Q: What does optB88-vdW//rev-vdW-DF2 give for SiH2I adsorbed on Si-terminated IrSi(011) (axes b < a < c) (remark: the same calculation in rev-vdW-DF2 missed its lab check; some starts fell apart, so it may be short-lived)?
A: The formation energy w.r.t. SiH4(g) + HI(g) + H2(g) is -2.45 eV.

Task: estimate the scalar-relativistic CCSD(T) result for an isolated system of one neutral arsenic atom and one neutral osmium atom (head-on impact, CM-frame energies, lowest electronic state obtained) (remark: not checked against measurements; lacks spin-orbit coupling, which matters here).
Answer: closest-approach distance at 1 eV 1.760 Å, closest-approach distance at 3 eV 1.700 Å, closest-approach distance at 10 eV 1.573 Å, closest-approach distance at 30 eV 1.393 Å, closest-approach distance at 100 eV 1.143 Å and closest-approach distance at 300 eV 0.907 Å

Q: What does RPBE//rev-vdW-DF2 give for the reaction Co(acac)2(g) + Al(CH3)3(g) → CoAl(s) + 9/5 CH2CCHCCH(g) + 4 CO(g) + 79/10 H2(g) (acac: acetylacetonate) (remark: this method missed its lab check, putting depositions too far uphill)?
A: The ZPE-uncorrected reaction energy (electronic energies only) is 11.96 eV, the reaction free energy at 200 °C with each gas at 1 bar is 2.36 eV, the reaction free energy at 300 °C with each gas at 1 bar is 0.76 eV and the reaction free energy at 400 °C with each gas at 1 bar is -0.86 eV.

Task: estimate the r2SCAN-D4//ωB97X-D3(BJ) result for the gas-phase ion-pair formation e⁻ + InMe2(NEtMe) → InMe(NEtMe)⁺ + CH3⁻ + e⁻ (remark: not checked against measurements).
Answer: thermodynamic threshold (T = 0 K) 8.49 eV